{"formula": "cubic Si", "sg": "Fd3̄m", "case": "substitutional Ir on the Si site at a perfect screw dislocation, Burgers vector 1/2⟨110⟩, line along ⟨110⟩, core structure: glide set, reconstructed with a double period, one defect per 15.4 Å of line", "xc": "HSE06 on r2SCAN geometries", "remark": "the same calculation in r2SCAN missed its lab check", "binding energy to the dislocation (positive if they attract, Fermi level 0.22 eV above the valence band) [eV]": 0.32, "binding energy to the dislocation (positive if they attract, Fermi level 0.95 eV above the valence band) [eV]": 1.36}
{"formula": "Ge", "sg": "Fd-3m", "case": "interstitial Ge at the 90° Shockley partial, Burgers vector 1/6⟨112⟩, line along ⟨110⟩, glide plane (111), core structure: glide set, with the single-period reconstruction, one defect per 16.1 Å of line", "xc": "HSE06 on r2SCAN geometries", "remark": "the same calculation in r2SCAN missed its lab check in Si; may include the metastable core's own relaxation; an electronic state is unsure", "binding energy to the dislocation (positive if they attract, charge 0) [eV]": 2.26}
{"formula": "hexagonal SiC", "sg": "P6₃mc", "case": "substitutional P on the Si site at the C core of the vacancy Frank partial, polytype 4H, Burgers vector b = 1/4[0001], line sense ⟨11-20⟩, fault lying in (0001), best core structure located, defects 12.3 Å apart along the core", "xc": "HSE06 on r2SCAN geometries", "remark": "the same calculation in r2SCAN missed its lab check in Si", "binding energy to the dislocation (positive if they attract, Fermi level 0.74 eV above the valence band) [eV]": 0.62, "binding energy to the dislocation (positive if they attract, Fermi level 2.27 eV above the valence band) [eV]": 0.62}
{"formula": "AlN", "sg": "P63mc", "case": "interstitial Mg at the threading screw (c-type) dislocation, Burgers vector [0001], line along [0001], lowest core structure found, one defect per 10.0 Å of line", "xc": "HSE06 on r2SCAN geometries", "remark": "the same calculation in r2SCAN missed its lab check in Si; the core shifts or is rebuilt, so it depends on the defects' spacing", "binding energy to the dislocation (positive if they attract, Fermi level at mid-gap, charge 0 at the core and +2 in the bulk) [eV]": 5.85, "binding energy to the dislocation (positive if they attract, charge +2) [eV]": 4.30, "binding energy to the dislocation (positive if they attract, charge 0) [eV]": 9.60, "binding energy to the dislocation (positive if they attract, charge -1) [eV]": 11.35}
{"formula": "hexagonal ZnO (zinc oxide)", "sg": "P6₃mc", "case": "Cu replacing Zn at an edge-type threading dislocation with an a-type Burgers vector, Burgers vector 1/3⟨11-20⟩, line along [0001], glide plane (1-100), core structure: 8 ring, one defect per 10.4 Å of line", "xc": "dielectric-dependent r2SCAN hybrid on r2SCAN geometries", "remark": "the same calculation in r2SCAN missed its lab check in Si", "binding energy to the dislocation (positive if they attract, charge 0) [eV]": 0.66}
{"formula": "hexagonal GaN (gallium nitride)", "sg": "P6₃mc", "case": "F replacing N at an edge-type threading dislocation with an a-type Burgers vector, Burgers vector 1/3⟨11-20⟩, line along [0001], glide plane (1-100), core structure: 8 ring, one defect per 10.4 Å of line", "xc": "HSE06 on r2SCAN geometries", "remark": "the same calculation in r2SCAN missed its lab check in Si; the clean core has a lower form, which was corrected for; the core shifts or is rebuilt, so it depends on the defects' spacing", "binding energy to the dislocation (positive if they attract, Fermi level 0.65 eV above the valence band) [eV]": 1.94, "binding energy to the dislocation (positive if they attract, Fermi level 2.84 eV above the valence band) [eV]": 5.75}
{"formula": "cubic BAs", "sg": "F4̄3m", "case": "O interstitial at the B-core 90° Shockley partial dislocation, Burgers vector 1/6⟨112⟩, line along ⟨110⟩, glide plane (111), core structure: glide set, with the double-period reconstruction, one defect per 13.5 Å of line", "xc": "HSE06 on r2SCAN geometries", "remark": "the same calculation in r2SCAN missed its lab check in Si", "binding energy to the dislocation (positive if they attract, charge 0) [eV]": 2.34}
{"formula": "cubic GaAs (gallium arsenide)", "sg": "F4̄3m", "case": "O_i at the core of the undissociated screw dislocation, Burgers vector 1/2⟨110⟩, line along ⟨110⟩, core structure: glide set, reconstructed with a double period, one defect per 16.0 Å of line", "xc": "r2SCAN", "remark": "this method missed its lab check in Si", "binding energy to the dislocation (positive if they attract, charge 0) [eV]": 2.21}
{"formula": "cubic AlSb (aluminum antimonide)", "sg": "F4̄3m", "case": "Zn substituting for Al at the Sb core of a 30° Shockley partial, Burgers vector 1/6⟨112⟩, line along ⟨110⟩, glide plane (111), core structure: glide set, with its core atoms paired along the line, one defect per 17.5 Å of line", "xc": "HSE06 on r2SCAN geometries", "remark": "the same calculation in r2SCAN missed its lab check in Si; includes the potential of a charged line, which depends on the cell", "binding energy to the dislocation (positive if they attract, Fermi level 0.14 eV above the valence band) [eV]": 0.33, "binding energy to the dislocation (positive if they attract, Fermi level 1.01 eV above the valence band) [eV]": 0.33}
{"formula": "cubic GaP (gallium phosphide)", "sg": "F4̄3m", "case": "Ga vacancy at the Ga-core Lomer dislocation, Burgers vector 1/2⟨110⟩, line along ⟨110⟩, glide plane (001), core structure: 5/7 ring, one defect per 15.4 Å of line", "xc": "HSE06 on r2SCAN geometries", "remark": "the same calculation in r2SCAN missed its lab check in Si; may be much too strong, as the cell's other dislocations add to the shear; includes the potential of a charged line, which depends on the cell; the crystal between the cell's cores is strongly sheared; a neighbour fills the vacancy at the core or in the bulk", "binding energy to the dislocation (positive if they attract, Fermi level 0.5 eV above the valence band) [eV]": 3.13, "binding energy to the dislocation (positive if they attract, Fermi level 1.59 eV above the valence band) [eV]": 0.92}